Computed values

## (1 2 0) triclinic Y16Al15VO48 surface in #2
r2SCAN results
surface energy: 1.66 J/m2

## HgNi2O4 in I41/amd, (110) surface
r2SCAN+U+rVV10 results
remark: perhaps lowered by a distortion
surface energy: 1.12 J/m2

## (1 0 0) monoclinic PdN6O14 surface in #14
r2SCAN+rVV10 results
surface energy: 0.10 J/m2

## (1 1 1) cubic BaSrZnTeO6 surface in #216, a different cut
r2SCAN results
remark: may be polar
surface energy: 1.54 J/m2

## (20-21) trigonal Rh3Sn2 surface in #164
r2SCAN results
surface energy: 1.22 J/m2

## (-1 1 1) triclinic Pt13B2 surface in #2
r2SCAN results
surface energy: 1.65 J/m2

## (0 0 1) monoclinic CoNi3Ge4 surface in #6
r2SCAN results
surface energy: 1.57 J/m2

## (1 0 -1) monoclinic Gd2NiPtO6 surface in #14
r2SCAN results
surface energy: 1.71 J/m2

## (1 1 0) orthorhombic Gd3AlO6 surface in #36
r2SCAN results
surface energy: 1.07 J/m2

## (10-11) P2-type sodium cobalt oxide surface, spin-unpolarized
r2SCAN results
remark: may be polar
surface energy: 1.62 J/m2

## (1 0 2) orthorhombic K2Hg3Ge2Se8 surface in #41
r2SCAN+rVV10 results
surface energy: 0.38 J/m2

## (3 1 0) tetragonal Nb3Ru5B2 surface in #127
r2SCAN results
surface energy: 3.04 J/m2